DFT results

* monoclinic ordered MgAl0.5Ga1.5O4 (space group Cm, no. 8): PBEsol volume 9.2 Å³ per atom